DFT results

first transition state in the aqueous oxidation of the Ge-Si bond of GeH2-Si on an edge of a ten-atom cage cut from silicon and capped with H, as on a (100) face, with Si elsewhere (a cluster model of SiGe) by HO2⁻, 3 further explicit waters, etchant at 1 mol/L, multistep oxidation; at this point: Si-O forms by B3LYP-D4/C-PCM -> Ge-Si distance (bond to the leaving group) 2.393 Å, magnitude of the imaginary frequency 69 cm-1
substitutional W on an Ga site with added H near the amorphous HfO$_{2}$/amorphous InGa$_{3}$Zn$_{2}$O$_{8}$ interface, depth in a-InGa$_{3}$Zn$_{2}$O$_{8}$ = 5.8 Å, relative to interface 1 by r2SCAN meta-GGA (remark: one site in one model; includes a wider rearrangement of the stack; not checked against measurements) -> binding energy (positive if bound) relative to a free H atom (charge +3 before and after) 2.65 eV, binding energy (positive if bound) relative to a free H atom (Fermi level at the VBM of amorphous InGa3Zn2O8) 4.62 eV, binding energy (positive if bound) relative to a free H atom (Fermi level at mid-gap of amorphous InGa3Zn2O8) 3.77 eV, binding energy (positive if bound) relative to a free H atom (Fermi level at the CBM of amorphous InGa3Zn2O8) 2.92 eV
a-SiO$_{2}$ with a surface OH coverage of 4.1 per nm², reaction [C2H3O2]* + Hf(MeCp)2Me2 → Me* + [C2H3O2]Hf(MeCp)2Me (Hf(MeCp)2Me2 = dimethylbis(methylcyclopentadienyl)hafnium) at a full inhibitor layer of acetic acid (bound by AcOH + OH* → C2H3O2* + H2O; 3.4 per nm²), 1.45 nm² supercell, gas pressure 10 Pa by transition-state theory on rev-vdW-DF2//r2SCAN+rVV10 (remark: not checked against measurements; an unconfirmed saddle; one patch of a glass that a learned potential made; the slab has a lower form; with estimated vibrations) -> Arrhenius activation energy of the reaction from the adsorbed state (250 °C) 1.39 eV, log10 of the rate constant of the reaction from the adsorbed state in s⁻¹ (250 °C) -1.0, log10 of the reverse rate constant in s⁻¹ (250 °C) -6.6, log10 of the reaction probability per collision (250 °C) -12.8
cubic nickel monoaluminide (NiAl) in Pm$\bar{3}$m, randomly distributed substitutional Al on Ni sites, 12% of Ni sites, equivalent to 6.1 per 100 total lattice sites, no thermal vibrations, isotropic average by PBEsol + Kubo-Greenwood (remark: not checked against measurements) -> residual resistivity 14.0 μΩ cm, residual resistivity per defect concentration 2.3 μΩ cm per % of sites
baddeleyite-type hafnium oxide, boron replacing hafnium (BHf), charge -1, atom: Hf with 7 O at 2.00 to 2.30 Å and 1 B at 2.55 Å, 2.6 Å from the defect by r2SCAN meta-GGA -> Bader charge of Hf (ground state) 2.61 e, change in the Bader charge of Hf (from the perfect crystal) -0.04 e
gaseous SiMe2(OSiMe3)2, name: octamethyltrisiloxane by binary-encounter-Bethe (BEB) theory on Hartree-Fock orbitals with an ωB97M-V threshold (remark: not checked against measurements) -> total electron-impact ionization cross section at 10 eV 0.0212 Å², total electron-impact ionization cross section at 12 eV 0.456 Å², total electron-impact ionization cross section at 15 eV 2.48 Å², total electron-impact ionization cross section at 20 eV 10.3 Å², total electron-impact ionization cross section at 30 eV 21.7 Å², total electron-impact ionization cross section at 50 eV 31.4 Å²
interstitial O at the NiAl(110)/Ru(0001) coincidence interface, A = 0.93 nm² per solute, coincidence lattice of 8:15 surface meshes, azimuthal rotation 30°, Ru strained by -0.2% and -2.2% by RPBE (remark: the same calculation in r2SCAN missed its lab check; an idealized interface, with no sites tried inside the Ru; the conductor would break within itself first) -> Rice-Wang change in the work of separation per solute atom (negative if embrittling) (solute on the Ru fracture surface) -1.71 eV
the aqueous cleavage of the Hf-O bond of Hf(OH)3-OAl(OH)2(H2O) (a cluster model of doped or mixed HfO2) by HF, 3 further explicit waters, etchant at 1 mol/L, a path on which the metal first binds the new group by B3LYP-D4/C-PCM (remark: this method missed its lab check; the metal has fewer neighbors than in many solids, so may react far more easily than its film; the metal may hold too few waters; ωB97M-V's barriers on metals are below measured ones; forms with a further bridge, which can be much lower, were left out) -> Gibbs energy rise at 25 °C (between the two points that set ωB97M-V's barrier) 54.4 kJ/mol
perovskite SrTiO$_{3}$ with 1 Sr replaced by La and 1 Ti by Al in a supercell of 4 formula units, lowest arrangement found, (111) film at 0% biaxial strain, space group P1, pseudocubic axes a ≤ b ≤ c, single domain at 0 K and fixed strain by r2SCAN+rVV10 with PBEsol's Born charges and ε∞ (remark: this method missed its lab check; functionals disagree on how polar it is; for one orientation of the dopants; r2SCAN+rVV10 missed a lab check of how strain shifts anatase's soft mode; omits the quantum motion that keeps real SrTiO3 non-polar) -> polarization induced by 1 MV/cm (normal to the film, in the softer sense) 9.31 μC/cm², energy density stored at 1 MV/cm (normal to the film, in the softer sense) 4.07 J/cm³
clean (0001) surface of ruthenium, bis(ethylcyclopentadienyl)ruthenium adsorbed on a full inhibitor layer of CF3COOH (bound by CF3COOH → C2O2F3* + ½ H2; 6.3 per nm²), lateral cell area: 1.57 nm² by rev-vdW-DF2//r2SCAN+rVV10 (remark: not checked against measurements) -> molecular adsorption energy (negative if bound) -0.73 eV
clean GaN(0001)-2×2 with Ga adatoms, band of the antisymmetric stretch of H bonded to two Ga (mixed with the symmetric stretch of H bonded to two Ga; one mode per cell) at the reacting site after the step H2O(g) → OH* + H* (at an adatom and the nearest rest atom (bare Ga and bare Ga)), lateral cell size 1.0 nm² by rev-vdW-DF2 (remark: the product may have lower forms) -> harmonic wavenumber 1365 cm-1
amorphous multicomponent oxide with In, Ga and Zn cations in a mole ratio of 2:1:2, H on metal at interstitial H (charge -1) by HSE06 on r2SCAN geometries (remark: such values missed their lab check, which had only other elements; a learned potential made the glass; some sites aren't minima in HSE06; some sites include a lasting rearrangement of the glass; most sites probably have a lower form) -> size of the quadrupole coupling C_Q of ²H (mean over 16 sites) 0.058 MHz, size of the quadrupole coupling C_Q of ²H (lowest of 16 sites) 0.037 MHz, size of the quadrupole coupling C_Q of ²H (highest of 16 sites) 0.079 MHz, scatter (1σ) of the size of the quadrupole coupling C_Q of ²H (over 16 sites) 0.015 MHz, size of the quadrupole coupling C_Q of ²H (mean over the 3 sites where it's bonded to 2 In) 0.050 MHz, size of the quadrupole coupling C_Q of ²H (mean over the 5 sites where it's bonded to 1 In and 1 Zn) 0.055 MHz
H interstitial in amorphous InGaZnO$_{4}$, q = +1, O–H group with O–In = 2.13, 2.19 Å and H···O = 1.97 Å to the next O by r2SCAN meta-GGA (remark: a learned potential made the glass; this method's wavenumbers just missed their lab check) -> harmonic O-H stretch wavenumber 3452 cm-1, O-H bond length 0.979 Å, Bader charge of H 0.58 e
gaseous IrF4⁻, triplet, anion of: iridium tetrafluoride by PBE0-D3(BJ)//ωB97X-D3(BJ) (remark: the singlet is spin-contaminated, so the true gap is probably about twice this) -> electronic energy of the singlet relative to the triplet 0.36 eV
a Si dangling bond (backed by three N) with Sb in place of the Si near the interface of SiO2 on Si3N4, 6.8 Å into the amorphous Si3N4 from interface 1 by HSE06 hybrid DFT (remark: one site in one model) -> net spin moment (charge state 0) 0.00 μB, length of the Sb atom's shortest bond, to N (charge state 0) 2.059 Å, intrinsic atomic orbital (IAO) charge of the Sb atom (charge state 0) 1.24 e
layered hexagonal (held flat) AlN with Zn on 12.5% of the cation sites and Zr on 12.5% of the cation sites, stress-free, one quasi-random Al36Zn6Zr6N48 cell by r2SCAN meta-GGA (remark: not checked against measurements) -> energy relative to the wurtzite phase 178.7 meV per formula unit
Cu occupying a single Al vacancy 2.7 Å below the γ-TiAl(110) surface with Al termination, hkl relative to the axes of the 4-atom unit cell by RPBE on rescaled rev-vdW-DF2 geometries (remark: the same calculation in rev-vdW-DF2 missed its lab check on pure metals) -> substitution energy (Cu taken from solid Cu, Al returned to solid Al) 0.63 eV, segregation energy (from the like site 5.5 Å deep, negative if this site is favored) -0.05 eV
CCHCHCHCHCO adsorbed on Rh(111) by rev-vdW-DF2 -> net Bader charge on the adsorbate -0.74 e, work function change on adsorption (one adsorbate per 1.01 nm²) -0.63 eV, highest harmonic wavenumber of the adsorbate 3035 cm-1
clean (110) surface of molybdenum, reaction SiMe2(C2H4CF3)(NMe2) → C7H15F3NSi* + H* (by C-H scission; SiMe2(C2H4CF3)(NMe2) = (dimethylamino)dimethyl(3,3,3-trifluoropropyl)silane), 1.12 nm² supercell, gas pressure 10 Pa by transition-state theory on r2SCAN+rVV10 (remark: this method missed its lab check on sticking probabilities) -> Arrhenius activation energy of the reaction from the adsorbed state (250 °C) 0.32 eV, log10 of the prefactor of the reaction from the adsorbed state in s⁻¹ (250 °C) 12.5, log10 of the rate constant of the reaction from the adsorbed state in s⁻¹ (250 °C) 9.3, log10 of the reverse rate constant in s⁻¹ (250 °C) 1.4, log10 of the reaction probability per collision (250 °C) 0.0
NH2 adsorbed on β-Si3N4(0001) with 6.0 NH2 and 6.0 NH per nm², not dissociated, surface concentration 0.67E14 cm-2 by r2SCAN+rVV10 (remark: not checked against measurements) -> adsorption energy (negative if bound) -0.32 eV
monolayer BN on a polar monolayer of CuInP2Se6, √7×√7 on 1×1 cells, rotated by 19°, the polar layer strained to fit, the polar layer's dipole towards BN, which lies on its side with the Cu by rev-vdW-DF2 (remark: not checked against measurements) -> valence band offset (BN's edge minus the polar layer's) -0.382 eV, valence band edge of BN relative to the vacuum below the polar layer -6.497 eV
D022-TiGa$_{3}$ in I4/mmm by r2SCAN + Boltzmann transport with electron-phonon scattering (remark: this method missed its lab check on Hall coefficients for a constant mean free path) -> ordinary weak-field Hall coefficient at 295 K (negative if electron-like) (field along a) -0.141 ×10⁻¹⁰ m³/C, ordinary weak-field Hall coefficient at 295 K (negative if electron-like) (field along c) 1.84 ×10⁻¹⁰ m³/C, ordinary weak-field Hall coefficient at 295 K (negative if electron-like) (averaged over directions) 0.518 ×10⁻¹⁰ m³/C, phonon-limited Hall mobility at 295 K (from the means over directions) 4.4 cm²/(V s)
CH$_{3}$N(C)CHCH* dissociation to CH$_{3}$N(C)CHC* + H* on the CoAl(110) surface exposing both Al and Co by rev-vdW-DF2 (remark: this method missed its lab check; the program warned about an electronic state) -> activation barrier from the adsorbed reactant 0.24 eV
gaseous Pt(PMe3)⁻, doublet, anion of: (trimethylphosphine)platinum by ωB97X-D3(BJ) (remark: more diffuse functions might bind the anion more) -> Hirshfeld charge on the Pt atom -0.83 e, Hirshfeld charge on the trimethylphosphine ligand -0.17 e, Hirshfeld spin population on the Pt atom 0.90, Hirshfeld spin population on the trimethylphosphine ligand 0.10
the gas-phase dissociative ionization e⁻ + MoClI → MoI⁺ + Cl + 2 e⁻ by CCSD(T)//ωB97X-D3(BJ) (remark: not checked against measurements) -> thermochemical threshold energy at 0 K 11.60 eV
Ge(100)-2×1 saturated with one OH and one H per dimer (OH groups aligned on one side of the row), band of the C-C stretch of CH3 bonded to C (mixed with the N-C stretch of CH3 bonded to N; the higher in wavenumber of 2 such; one mode per cell) at the reacting site after the step O-H* + Hf(NEtMe)4 → O-Hf(NEtMe)3* + HNEtMe, lateral cell size 1.3 nm² by r2SCAN+rVV10 (remark: the product may have lower forms) -> mean length of the stretching bonds 1.515 Å, Cartesian force constant between the bond's two atoms (along the bond) 19.4 eV/Å², share of the named motion in the band 37 %
gaseous HfCl3⁻, singlet, anion of: hafnium trichloride by ωB97X-D3(BJ) -> zero-point energy 0.072 eV
aqueous [Mn(C$_{3}$H$_{4}$N$_{2}$)(H$_{2}$O)$_{5}$]²⁺ ion, octahedral, sextet, ligand bound by 1 ring N, protonated at ring N; ligand, in any protonation state: imidazole by ωB97M-V/SMD//B3LYP-D4 with 12 explicit outer waters -> total intrinsic atomic orbital charge on the outer waters 0.45 e
vacant N site near the interface of Si$_{3}$N$_{4}$ on both polar faces of GaN, 5.1 Å inside the a-Si$_{3}$N$_{4}$ layer, measured from interface 1 with the Ga-face (0001) of GaN, site bonded to 3 Si atoms, with the Fermi level at the GaN VBM and the N$_{2}$ molecule as the chemical-potential reference by HSE06 hybrid DFT (remark: one site in one model; includes a wider rearrangement of the stack; not checked against measurements) -> formation energy (charge +1) -2.98 eV, formation energy (charge 0) -0.52 eV, formation energy (charge -1) 2.34 eV
reaction Zr(N(CH3)2)4* → Zr(CH3NCH2)(N(CH3)2)3* + H* on Si-terminated ZrSi2(021) (axes c < a < b) by harmonic transition-state theory on optB88-vdW//rev-vdW-DF2 (remark: the same calculation in rev-vdW-DF2 missed its lab check on barriers) -> log10 of the forward rate constant in s⁻¹ (200 °C) 2.6, log10 of the forward rate constant in s⁻¹ (300 °C) 4.3, log10 of the forward rate constant in s⁻¹ (400 °C) 5.5, log10 of the backward rate constant in s⁻¹ (300 °C, per site at unit coverages) -2.8, log10 of the reaction probability per collision from the gas (300 °C) -0.1
single Ta atom on unsupported 1H-phase MoSe$_{2}$ monolayer with one substitutional O at an upper-face Se site by RPBE on r2SCAN+rVV10 geometries (remark: not checked against measurements; the atom pulls one of the sheet's from its place; a trap on the path costs more to leave; leaving the opening costs more) -> barrier to pass through the sheet from where it lands (from above) 0.50 eV, barrier to pass through the sheet from where it lands (from below) 1.97 eV
Lu6Ni2Sn in Immm, r2SCAN structure, axes a < b < c by PBEsol + Boltzmann transport with a constant mean free path (remark: the same calculation in r2SCAN missed its lab check) -> ordinary weak-field Hall coefficient at 295 K (negative if electron-like) (field along a) 0.306 ×10⁻¹⁰ m³/C, ordinary weak-field Hall coefficient at 295 K (negative if electron-like) (field along b) 3.06 ×10⁻¹⁰ m³/C, ordinary weak-field Hall coefficient at 295 K (negative if electron-like) (field along c) -2.81 ×10⁻¹⁰ m³/C, ordinary weak-field Hall coefficient at 295 K (negative if electron-like) (averaged over directions) 0.187 ×10⁻¹⁰ m³/C